Calculations on Lu5Ge3C (P63/mcm) (r2SCAN structure) with hybrid DFT (HSE06) yield a ballistic conductance per unit area across the (0001) plane of 0.394 ×10¹⁵ S/m², a ballistic conductance per unit area across the (101̄0) plane of 0.165 ×10¹⁵ S/m², a ballistic conductance per unit area across the (112̄0) plane of 0.165 ×10¹⁵ S/m² and a ballistic conductance per unit area across the (101̄1) plane of 0.322 ×10¹⁵ S/m².
With DFT (r2SCAN), we obtain for BaAlGeF (P4/nmm) (structure optimized with r2SCAN) a ballistic conductance per unit area across the (001) plane of 0.00342 ×10¹⁵ S/m², a ballistic conductance per unit area across the (100) plane of 0.0951 ×10¹⁵ S/m², a ballistic conductance per unit area across the (110) plane of 0.0988 ×10¹⁵ S/m², a ballistic conductance per unit area across the (101) plane of 0.0875 ×10¹⁵ S/m² and a ballistic conductance per unit area across the (111) plane of 0.0946 ×10¹⁵ S/m².
With DFT (PBEsol), we obtain for La₅Pb₃As (P6₃/mcm) (structure optimized with r2SCAN) (remark: its Fermi surface is small, so slight doping could change this greatly) a ballistic conductance per unit area across the (0001) plane of 0.0521 ×10¹⁵ S/m², a ballistic conductance per unit area across the (101̄0) plane of 0.0345 ×10¹⁵ S/m², a ballistic conductance per unit area across the (112̄0) plane of 0.0347 ×10¹⁵ S/m² and a ballistic conductance per unit area across the (101̄1) plane of 0.0473 ×10¹⁵ S/m².
Calculations on tetragonal BaNi₂P₄ (structure optimized with r2SCAN) with DFT (r2SCAN) yield a ballistic conductance per unit area across the (001) plane of 0.356 ×10¹⁵ S/m², a ballistic conductance per unit area across the (100) plane of 0.372 ×10¹⁵ S/m², a ballistic conductance per unit area across the (110) plane of 0.412 ×10¹⁵ S/m², a ballistic conductance per unit area across the (101) plane of 0.390 ×10¹⁵ S/m² and a ballistic conductance per unit area across the (111) plane of 0.408 ×10¹⁵ S/m².